{"formula": "CuBSe₂", "sg": "#33", "xc": "r2SCAN", "energy difference ΔE (non-polar reference minus polar structure) [meV/atom]": 180}
{"formula": "La2SiO5", "sg": "C2/c", "case": "O 1s core level", "xc": "HSE06", "core-electron binding energy (CEBE) measured from the VB top [eV]": 526.58}
{"formula": "copper hydrogen phosphate", "sg": "#148", "xc": "r2SCAN", "phonon cut-off frequency ν_max [cm⁻¹]": 3378, "maximum ωLO(Γ) [cm⁻¹]": 3378, "average phonon frequency [cm⁻¹]": 648, "Debye temperature θD from the average phonon frequency [K]": 1244, "largest phonon band gap [cm⁻¹]": 2098, "zero-point energy (ZPE) [meV/atom]": 120.6}
{"formula": "C₆H₁₅NO₈", "sg": "#4", "case": "p-type carriers", "xc": "HSE06 + SOC", "remark": "The holes are so heavy that they may hop rather than move in bands, which the calculation assumes", "maximum S²σ/τ at 300 K [×10¹⁰ W/(m K² s)]": 9.8, "maximum S²σ/τ at 600 K [×10¹⁰ W/(m K² s)]": 7.8, "maximum S²σ/τ at 900 K [×10¹⁰ W/(m K² s)]": 6.6}